Calculated properties

At the r2SCAN+rVV10 level, the band of the wag of BH2 bonded to B and N (the lower in wavenumber of 2 such; 2 modes per cell) at the reacting site after the step N-H* + B2H6 → N-B2H5* + H2 on (0001) surface of β-Si3N4 bearing 6.0 NH2 and 6.0 NH per square nanometer (1.5 nm² cell) (remark: not checked against measurements; the product may have lower forms) shows an IR band intensity per simulation cell (electric field along the surface normal) of 4.6 km/mol. At the HSE06-D3(BJ)//r2SCAN+rVV10 level, the etch step (*Ge)(*GeF)GeF2 + HCl(g) → (*Ge)GeClF2 + *GeHF (HCl breaking the Ge-Ge chain bond; once the site has reacted with 1 F2) on F-terminated Ge(110) (one F per surface Ge atom) (1.36 nm² cell) (remark: its k-points omit Γ, so the gap may be too wide) shows a computed energy gap E_g of the thin slab with its surface states prior to the reaction of 2.37 eV, a vacuum-referenced highest occupied eigenvalue of the slab prior to the step of -7.92 eV, a pre-reaction lowest unoccupied energy level of the slab with respect to vacuum of -5.55 eV, a computed transition-state bandgap of the thin slab with surface states of 1.21 eV and a computed band gap of the thin slab with adsorbed products, including surface states of 2.27 eV. At the transition-state theory on RPBE with r2SCAN+rVV10's prefactor level, a lone Ge ad-atom directly on TiC(100), with no layer in between (remark: the same calculation in r2SCAN+rVV10 missed its lab check on barriers; only a scale, as the barrier is under 3 kT) shows a Γ_hop per path in the easiest direction at 250 °C of 1.1e+11 s⁻¹ and a Γ_hop per path in the easiest direction at 400 °C of 1.9e+11 s⁻¹. According to r2SCAN meta-GGA, P hopping between interstitial positions in NiSi (nickel monosilicide) (Pnma, no. 62) (at rest P takes a site of Si and pushes that atom out, at the highest saddle for diffusion in three dimensions, P next to 4 Si and 5 Ni, host Si displaced off the lattice sites) has a closest P-Si contact of 2.15 Å, a closest P-Ni contact of 2.16 Å and an off-centre distance of phosphorus from the closest ideal silicon site (vacated) of 1.48 Å.